compound  space group  case  method  density of states within about 0.4 eV of the Fermi energy [states/eV per atom]
monoclinic LaY5As6  C2/m  neutral V_Y defect (site 2 of 3), 36-atom cell  r²SCAN  0.279